Computed values

SnGeSeTe, two-dimensional (2D) nanosheet, in-plane uniaxial ε = +1.6%, ⊥ shortest lattice translation, other dimensions kept constant
functional: PBE+D3(BJ)
computed band gap: 0.87 eV

Fe4Co3Ni [Cmmm], +1.5% uniaxial strain along [010]
functional: r²SCAN
computed band gap: 0.00 eV

Y3GaAl4O12 [R3]
functional: PBEsol
computed band gap: 3.58 eV

Sr2ScTaO6 [C2/c], (001) biaxial strain, ε = +0.5%
functional: PBE0
computed band gap: 5.82 eV

Hf2S3Se [P3m1], at p = 8 GPa
functional: LDA
computed band gap: 0.00 eV

GeSi5N8 [I-4], (001) biaxial strain, ε = +3%
functional: GFN1-xTB (tight binding)
computed band gap: 4.41 eV

Zn2SSe [P-4m2]
functional: LDA
computed band gap: 1.44 eV

MgSc7 [P-6m2], under biaxial strain of +2.4% in the (0001) plane, other dimensions fixed
functional: PBE
computed band gap: 0.00 eV

InAl2Sb3 [P1]
functional: r2SCAN0
computed band gap: 2.41 eV

AlGa2P3 [I-4m2], (001) biaxial strain, ε = +3%
functional: GW (G0W0 from PBE)
computed band gap: 1.80 eV

Co3NiB2 [Fmm2], -0.75% strain applied along the [010] axis
functional: vdW-DF-cx
computed band gap: 0.00 eV

L12 Ni3Fe [Pm-3m]
functional: MS2
computed band gap: 0.00 eV

Ca2HfGeO6 [P4/mmm]
functional: r²SCAN
computed band gap: 3.06 eV

CsAg3S2 [C2/m]
functional: PBEsol+D3(BJ)
computed band gap: 0.48 eV

Sb4S3Te3 [C2/m]
functional: HSE06
remark: doubtful: the step to a band edge, which was taken from another method's bands, may not hold here
computed band gap: 0.00 eV

In6SSe2Te6, two-dimensional (2D) nanosheet
functional: PBEsol
computed band gap: 0.00 eV

WMoO6 [Imma], +1.5% strain applied along the [010] axis
functional: PBE0@PBE
computed band gap: 2.39 eV

RbInS2 [I-42d]
functional: HSE06@PBE
computed band gap: 2.85 eV

Nb5C6 [P63/mcm]
functional: r²SCAN
computed band gap: 0.00 eV

orthorhombic KNbO3, starting from the Amm2 structure
functional: PBEsol0
computed band gap: 4.18 eV

GeSi3O8 [P3], (0001) biaxial strain, ε = +1.2%
functional: PBE0@PBE
computed band gap: 7.38 eV

Zr2WMoN4 [Cm]
functional: LDA (VWN)
computed band gap: 0.00 eV

Pb2ZrNbO6 [P4/mmm], (001) biaxial strain, ε = +2%
functional: r²SCAN
computed band gap: 0.00 eV

Sc2AlN3 [P4/mmm]
functional: r²SCAN
computed band gap: 0.50 eV

MgCd7Se3Te5 [Cm]
functional: HSE06@PBE
computed band gap: 1.27 eV

YIn2GaO6 [R3], on the lattice of ScIn2GaO6
functional: PBE
computed band gap: 2.36 eV

WS2 [P63/mmc], +1.5% shear, axes [11-20] and [0001]
functional: GFN1-xTB (tight binding)
computed band gap: 1.84 eV
measured: unstrained WS2 (P63/mmc): band gap = 1.4 eV (indirect, bulk)

TiPtSi2 [Pm], +3% strain applied along the [100] axis
functional: PBE
computed band gap: 0.00 eV

SnSi3C4 [P-43m], -3.6% strain applied along the [111] axis
functional: PBE+D3
computed band gap: 1.70 eV

Mg2CaHgO4 [R3m], at p = 15 GPa
functional: HSE06
computed band gap: 2.84 eV

SrCaHf2O6 [P4/mmm], at p = 3 GPa
functional: PBE0
computed band gap: 6.01 eV

BaSrZrPbO6 [F-43m]
functional: HSE06@PBE
computed band gap: 4.22 eV